## tetragonal ScCr2Pd9 in No. 123, neutral missing palladium atom (site 3 of 4), 48-atom cell, from the pure elements
PET-OMat-S (machine-learned potential) results
remark: not the ground state
defect formation enthalpy ΔHf: 1.63 eV

## trigonal Pb7GaSn in No. 149
optB86b-vdW results
electronic DOS in a window of about ±0.4 eV centered on the Fermi energy: 0.443 states/eV per atom

## hcp Ba in P63/mmc, (0001) surface, 10.7 Å film
r²SCAN results
distance between the top and bottom atomic planes of the slab: 7.217 Å

## (101)-oriented tetragonal AgAl8 surface in No. 139, 10.9 Å film
TM results
remark: doubtful: it includes the strain energy of another functional's geometry
surface energy: 1.36 J/m2

## (100)-oriented orthorhombic Hg2SeTe surface in No. 31, 6.7 Å film
GGA-PBEsol results
VBM depth below vacuum: 5.08 eV

## monoclinic CrCo5 in No. 12
r²SCAN results
remark: doubtful
lowest zone-center optical phonon frequency (negative if imaginary): 182.7 cm⁻¹

## monoclinic Y2TiMnGa2B in No. 8
HSE results
net spin moment: 0.43 μB/atom

## tetragonal Ag4Zn5Al in No. 123
HSE results
remark: doubtful: it includes the strain energy of another functional's geometry
ΔEf: -0.01 eV/atom

## Cd2Zn2S3Se in R3m
r²SCAN results
ΔEf: -0.85 eV/atom

## Nb4W3C3N4 in P3m1
PET-OMat-S (machine-learned potential) results
c44: 186.2 GPa
ν_VRH: 0.239

## monoclinic Fe6Al2GaB6 in No. 12
MACE-MPA-0 (machine-learned potential) results
ΔEf: -0.37 eV/atom

## monoclinic FeIr2Ga4 in No. 12
GGA-PBEsol results
average volume per atom: 14.6 Å³ per atom